First-principles data

When a Co atom (bonded to H and 4 C, and to 3 Rh of the surface) of intact adsorbed CoCp2 on bare Rh(111) surface (θ = 1.01 nm⁻²) is calculated with r2SCAN ΔSCF on r2SCAN+rVV10 geometries (remark: not checked against measurements; partly dissociated, with a bond stretched by over 18%; includes a rearrangement of the slab; about the mean of a spin-split line; may include a change of magnetic state; less sure for a transition metal in a compound), the core-level Co 2p3/2 binding-energy shift (relative to Co bonded to 7 C in gaseous CoCp(CO)2, after adding the adsorbate-free surface's work function) is -3.32 eV and the final-state (screening) part of the Co 2p3/2 shift (relative to Co bonded to 7 C in gaseous CoCp(CO)2, after adding the adsorbate-free surface's work function) is -3.61 eV.
We ran HSE06 ΔSCF on a Ga atom (bonded to 4 O at 1.80 to 1.91 Å; 4.6 Å from the defect's centre; 4.5 Å into the amorphous InGaZnO4 from the interface) at an O vacancy with added H (charge +3; 1.6 Å into the amorphous InGaZnO4 from the interface) in a stack of amorphous Al2O3 on amorphous InGaZnO4 (remark: atoms' shifts narrowly missed their lab check; one small model of the interface; includes a wider rearrangement of the stack; an unsure alignment; atoms move off their sites; the passivant doesn't stay bonded at the defect) and found that its core-level shift (CLS) of Ga 2p from its mean binding energy inside the pristine (defect-free) amorphous InGaZnO4 is 0.90 eV.
We ran DD-PBE0 on HSE06 geometries on Ni on Hf's site in HfSiO4 (I41/amd) (charge 0, spin 1, about C1 symmetry, nucleus: Si with 4 O at 1.61 to 1.64 Å, 3.58 Å from the atom with the most spin) and found that its N↑ − N↓ in the atom's Voronoi cell is 0.003 electrons.
We ran r2SCAN on Nb solute atom at the [001] symmetric tilt Σ5 (310) grain boundary in face-centred cubic Ir (one impurity atom per 0.94 nm²) (remark: not checked against measurements) and found that its surface binding energy of the solute relative to a substitutional site in bulk Ir, negative for binding, at the most stable site on either fracture surface is -0.30 eV.
We ran HSE06 on the Sc_Si–Be_Si pair in 4H-silicon carbide (P6_3mc) (4H polytype, charge -2, spin 1/2, on the hexagonal site of Si and the quasi-cubic site of Si, about Cs symmetry, nucleus: C with 3 Si at 1.87 to 1.88 Å, 1 Be at 1.92 Å and 1 Sc at 2.79 Å, 3.2 Å from the atom with the most spin) and found that its carbon-13 contact hyperfine coupling is 4.80 MHz, its ¹³C anisotropic hyperfine parameter b (A∥ = a + 2b) is 2.26 MHz, its N↑ − N↓ in the atom's Voronoi cell is 0.021 electrons, its spin-up minus spin-down s occupation in the atom's PAW sphere is 0.001 electrons and its site-projected net spin of p character (PAW sphere) is 0.012 electrons.
We ran HSE06 on N on O's site next to Y on Zr's site in monoclinic ZrO2 (P21/c) (charge +1, spin 1/2, on the O site with 3 Zr at a mean 2.09 Å, about C1 symmetry, nucleus: Zr with 7 O at 2.04 to 2.30 Å, 3.14 Å from the atom with the most spin) (remark: the isotropic part lacks core polarization) and found that its ⁹¹Zr dipolar hyperfine term T (A∥ = a_iso + 2T) is -2.85 MHz.
We ran HSE06 on the S_Si–Au_Si pair in Si (silicon) (charge 0, spin 1/2, about Cs symmetry, nucleus: Si with 3 Si at 2.32 to 2.36 Å and 1 Au at 2.38 Å, 2.38 Å from the atom with the most spin, mean of 2 alike) (remark: the isotropic part lacks core polarization) and found that its ²⁹Si isotropic hyperfine coupling constant is -117 MHz and its A_dip(²⁹Si) (A∥ = A_iso + 2A_dip) is -21.8 MHz.
When the aqueous cleavage of the Si-Si bond of SiF3-SiH2OH (a cluster model of silicon) by HF2⁻ (3 further explicit waters, etchant at 1 mol/L, associative path) is calculated with B3LYP-D4/C-PCM (remark: this method missed its lab check), the G(top) − G(bottom) at 25 °C for the two points that set the ωB97M-V barrier is 75.2 kJ/mol.
We ran HSE06 on F on O's site next to Si on Y's site in cubic Y2O3 (Ia-3) (in its lowest form at each charge) (remark: not checked against measurements) and found that its formation energy change ΔE_form at the VBM for defect charge +2 and a -1.5% hydrostatic change in cell volume is -156 meV, its formation energy change ΔE_form at the VBM for defect charge +2 and a +1.5% hydrostatic change in cell volume is 137 meV, its change in defect formation energy at -2% biaxial strain in the (001) plane, most favorable orientation, charge state +2, Fermi level at the VBM is -224 meV, its change in defect formation energy at +2% biaxial strain in the (001) plane, most favorable orientation, charge state +2, Fermi level at the VBM is 200 meV, its change in defect formation energy at -1% strain under uniaxial stress along [110] for charge state +2, most favorable orientation, Fermi level at the VBM is -56 meV and its change in defect formation energy at +1% strain under uniaxial stress along [110] for charge state +2, most favorable orientation, Fermi level at the VBM is 30 meV.
When a Na_Ga center in GaAs (gallium arsenide) (charge -1, spin 1/2, about C3v symmetry, nucleus: Ga with 4 As at 2.44 to 2.45 Å, 5.84 Å from the atom with the most spin, mean of 3 alike) is calculated with DD-PBE0 on HSE06 geometries (remark: the isotropic part lacks core polarization), the Fermi contact term for ⁶⁹Ga is 11.8 MHz and the ⁶⁹Ga anisotropic hyperfine parameter b (A∥ = a + 2b) is 4.22 MHz.
When the etch step (*N)2Si(OH)2 + H2O(g) + H2O(g) → (*N)Si(OH)3 + *NH + H2O(g) (H2O breaking the Si-N back bond, with a second H2O as the proton's relay; once the site has reacted with 1 H2O; the site also has a dative bond to *NH2) on OH/NH-terminated β-Si3N4(0001) (6.0 OH/nm², 6.0 NH/nm²) (1.50 nm² surface cell) is calculated with r2SCAN+rVV10 (remark: the surface is metastable, as it has a lower form), the ZPVE correction to ΔE_coads of the two molecules in the pre-reaction state is 0.22 eV.
When a shorted MIM capacitor with a monoclinic (P21/c) Hf0.5Zr0.5O2(001) dielectric and Pt(110) electrodes (8 cation planes thick, ordered alloy, clamped to the polar phase's lattice, twofold axis a along the polar phase's long axis, fcc Pt strained to fit the film, abrupt single-domain model, at the wider of its two interfaces) is calculated with r2SCAN+rVV10 (remark: not checked against measurements; the electrode is strained by up to 5.7%; an electrode reconstructed), the number of contacts per unit area between film Hf and electrode Pt atoms is 12.6 per nm², the smallest interatomic separation between film-side Hf and electrode-side Pt is 2.78 angstrom and the avg. contact length, film Hf to electrode Pt is 3.21 angstrom.
When a Zn atom (bonded to 4 O; 3.96 Å from the defect) at an O vacancy (charge 0; the missing O was bonded to 3 In and 1 Ga; nearest metals In at 1.7 Å, In at 2.3 Å, Ga at 2.5 Å, Ga at 2.8 Å and In at 2.8 Å) in a-In–Ga–Zn–O with cation ratio In:Ga:Zn = 2:3:1 is calculated with r2SCAN (remark: not checked against measurements; a learned potential made the glass; with the core hole its sign may differ), the Zn 1s XPS binding energy shift (initial-state approximation) referenced to the mean of all Zn sites in the defect-free film is 0.50 eV and the defect-induced initial-state shift in the Zn 1s binding energy of the same atom is 0.27 eV.
We ran transition-state theory on ωB97M-V//r2SCAN+rVV10 on the reaction O-Co(iPr-amd)* + N2H4 → O-Co(NHNH2)* + HiPr-amd (co-reactant's ligand exchange; following O-H* + Co(iPr-amd)2 → O-Co(iPr-amd)* + HiPr-amd; the grafted Co is bonded to one O and one OH of the surface; iPr-amd = N,N'-diisopropylacetamidinato) on hydroxylated α-cristobalite SiO2(101) with 4.9 single silanols per nm² (1.63 nm² surface cell) (remark: r2SCAN+rVV10 missed its lab check on barriers; the products lie above the transition state; the reference surface isn't in its lowest form; the reference surface relaxed to a lower form) and found that its log10[k(100 °C)/s⁻¹], starting from the adsorbed state is 6.5, its log10[k(200 °C)/s⁻¹], starting from the adsorbed state is 7.8, its log10[k(300 °C)/s⁻¹], starting from the adsorbed state is 8.7 and its log10[k(400 °C)/s⁻¹], starting from the adsorbed state is 9.3.
When a Ga atom (with a share of the trapped electrons; neighbours O at 1.91, 1.93 and 1.96 Å; nearest metal Zn at 2.37 Å; 2.37 Å from the defect) at an O vacancy holding one H (charge -1; as H on metal; the missing O was bonded to 2 Ga and 1 Zn; nearest metals Zn at 1.8 Å, Ga at 1.8 Å, Ga at 2.4 Å, Ga at 3.0 Å and Ga at 3.2 Å) in a-Ga-Zn-O (cation ratio Ga:Zn = 2:1) is calculated with HSE06 on r2SCAN geometries (remark: such values missed their lab check; a learned potential made the glass; it may ionize in a larger cell; metals trap two of the electrons), the ⁷¹Ga NMR quadrupolar coupling parameter C_Q is 17.6 MHz and the electric field gradient asymmetry parameter is 0.89.
We ran r2SCAN ΔSCF on an In atom (neighbours O at 2.05, 2.11, 2.12, 2.22 and 2.41 Å; nearest metal Zn at 3.01 Å; 2.38 Å from the defect) at interstitial H (charge +1; as a hydroxyl; nearest metals In at 2.4 Å, Zn at 2.4 Å, In at 2.7 Å, Zn at 2.7 Å and In at 2.7 Å) in a-In-Zn-O (cation ratio In:Zn = 1:1) (remark: not checked against measurements; a learned potential made the glass; without the cell's charged background, about 0.2 eV higher per unit of positive charge) and found that its In 3d chemical shift in binding energy, referenced to the average of all In sites in the defect-free film is 0.28 eV.
When La/F co-substituted polar orthorhombic Hf0.5Zr0.5O2, La at 12.5% of the cation sublattice and F at 6.25% of the anion sublattice (fully relaxed (zero stress), one Hf14Zr14La4O60F4 SQS realization, single ferroelectric domain, Voigt axes 1 ∥ long lattice vector and 3 ∥ P counted from fluorite) is calculated with r2SCAN+rVV10 (remark: not checked against measurements), the piezoelectric constant e33 is -1.38 C/m2, the piezoelectric constant e31 is -1.58 C/m2, the piezoelectric constant e32 is -1.17 C/m2, the piezoelectric constant e15 is -0.19 C/m2 and the piezoelectric constant e24 is 0.63 C/m2.
We ran harmonic transition-state theory on r2SCAN+rVV10//rev-vdW-DF2 on on-surface decomposition of Mo(N(CH3)2)4* to Mo(N(CH3)2)3* and N(CH3)2* on Mo(110) with an Si coverage of 11.4 per nm² (surface cell area 1.75 nm²) (remark: the same calculation in rev-vdW-DF2 missed its lab check on clean surfaces' barriers; the surface itself rearranges; DFT didn't follow the whole path; may be too fast, as any rise to the separated fragments isn't counted) and found that its log10 of the reaction probability per gas-surface collision at 300 °C is 0.0.
When a Re_Ge center in Ge4Se3S (P-1) (ordered alloy, Wyckoff site 2i with 1 S and 2 Se neighbors at an average distance of 2.53 Å, chemical potentials of the pure elements) is calculated with HSE06 (remark: a hybrid suits this metal reservoir poorly; not checked against measurements), the defect formation energy E^f for a mid-gap Fermi level is 1.61 eV, the ground-state defect charge for EF − EV = Eg/2 is -1 e, the ΔEf(q = +1) with the Fermi energy at the VBM is 1.43 eV, the ΔEf(q = 0) with the Fermi energy at the VBM is 1.70 eV and the ΔEf(q = -1) with the Fermi energy at the VBM is 2.35 eV.
We ran LAK on r2SCAN geometries on Ca-doped GaAs (F-43m, 3.4×10²⁰ cm⁻³, 1.56% of Ga sites substituted) (periodically doped with neutral impurities, r2SCAN cell parameters from before doping, excluding SOC) (remark: not checked against measurements) and found that its Fermi level depth below the valence band maximum (undoped host, rigid-band approximation, same hole concentration) is 0.141 eV and its electronic density of states at EF from the undoped band structure, held rigid with the same number of valence band holes is 3.7e+21 per eV per cm³.
We ran RPBE on rescaled r2SCAN geometries on an Ar_i center in TaC (tantalum carbide) (Fm-3m) (alternative low-energy site, Ar kicks out a host C atom and occupies its site, coordinated by 6 Ta and 6 C, 0.40 Å from the nearest ideal C position, with host C displaced off-lattice) (remark: not checked against measurements; the small cell strains the interstitial, raising its energy) and found that its ΔE vs. r2SCAN ground-state site (Ar coordinated by 6 C + 6 Ta, off-site host C), excl. ZPE is 0.03 eV.
When Bi on Pt's site in PtAl2 (Fm-3m) is calculated with PBEsol on r2SCAN geometries (remark: not checked against measurements), the heat of solution of bismuth (references: bulk Bi and bulk Pt) is 3.10 eV.
When an O vacancy with 2 N in place of 2 O beside it near the interface of amorphous Al2O3 on amorphous SiO2 (1.2 Å into the amorphous Al2O3 from interface 1) is calculated with HISS (remark: one site in one model; includes a wider rearrangement of the stack; the same calculation in HSE06 missed its lab check), the (+1/0) charge transition level above the VBM of amorphous Al2O3 is 2.48 eV.
When the ligand transfer Cl* + HBr → Br* + HCl, which hands Br to a top Ni atom (originally bonded to 5 Cl) on NiCl2(10-14) (1.44 nm² cell) is calculated with r2SCAN+rVV10 (remark: this method missed its lab check on barriers; includes a rearrangement after desorption; the saddle may be that of another motion), the overall energy barrier, desorption included (largest energy rise from any state to any later state) is 1.40 eV.